Calculated properties

## reaction MoBr* → Mo* + Br* on Mo/Si-terminated tetragonal MoSi2(110)
RPBE//rev-vdW-DF2 results
remark: this method puts whole depositions too far uphill
ΔE of reaction with adsorbates at infinite separation: 0.83 eV

## surface reaction CH3CH2CH3_ads → CH3CHCH3_ads + H_ads on NiSi(010) terminated by both Ni and Si atoms (axis convention b < a < c)
r2SCAN+rVV10//rev-vdW-DF2 results
remark: not checked against measurements
ΔE of reaction with adsorbates at infinite separation: -0.78 eV

## the reaction cyclo[CH(O)CHCHCHCH]* → CHCHCHCHCHO* on Pt(111)
RPBE//rev-vdW-DF2 results
remark: not checked against measurements
ΔE of reaction with adsorbates at infinite separation: -0.35 eV

## Langmuir–Hinshelwood step cyclo[CH(O)CH2CH2CHCHCH2CH2CH](a) + O(a) → cyclo[CCH(O)CH2CH2CHCHCH2CH2](a) + OH(a) over Rh(100)
RPBE//rev-vdW-DF2 results
remark: not checked against measurements
ΔE of reaction with adsorbates at infinite separation: -0.75 eV